First-principles data

freestanding (010)-oriented monoclinic Hf0.5Zr0.5O2 (P21/c) thin film with a thickness of 6 cation layers, alternating Hf and Zr planes, +3% biaxial strain, clean surfaces by r2SCAN+rVV10 (remark: not checked against measurements) → surface formation energy (mean of both faces, relative to the equally strained crystal) 2.01 J/m2, excess energy over the strain-free bulk monoclinic polymorph (P21/c) 636.4 meV per cation, E_bulk(parent crystal, same strain) − E_bulk(monoclinic P21/c, unstrained) 47.7 meV per cation, magnitude of the vacuum potential step across the slab 0.08 eV
freestanding ZrO2 membrane with (100) faces and 6 cation layers, derived from the antipolar orthorhombic Pbca polymorph, indexed with a = 10.1 Å, b = 5.3 Å, c = 5.1 Å, clean slab biaxially strained by +3% by HSE06 on r2SCAN+rVV10 geometries (remark: not checked against measurements; it may have no barrier to the lower form; only metastable) → surface formation energy (mean of both faces, relative to the equally strained crystal) 1.55 J/m2, excess energy over the strain-free bulk monoclinic polymorph (P21/c) 599.6 meV per cation, magnitude of the vacuum potential step across the slab 0.00 eV
free-standing fluorite (Fm-3m) CeO2(111) slab with 5 cation layers, with 3 adsorbed H2O per face in a 51 Å² surface unit cell by PBEsol on r2SCAN+rVV10 geometries (remark: the same calculation in r2SCAN+rVV10 missed its lab check) → surface formation energy (mean of both faces, relative to the crystal and free H2O at 0 K) 0.18 J/m2, binding energy per adsorbed H2O relative to the pristine film (negative for favorable binding) -0.683 eV
C2/m β-Ga2O3 as a free-standing (010) film of 7 cation layers, orientation given in the axes of a 12.2 × 3.0 × 5.8 Å cell, both faces clean by r2SCAN on r2SCAN+rVV10 geometries (remark: not checked against measurements; it may have no barrier to the lower form; only metastable) → surface formation energy (mean of both faces) 1.71 J/m2, energy relative to the bulk β (C2/m) phase 526.4 meV per cation, magnitude of the vacuum potential step across the slab 0.20 eV